DFT results

PBEsol+U predicts that LaScV2O8 (I-4m2) has an energy of mixing from LaVO4 and ScVO4 in the I41/amd structure of 60.04 meV/atom.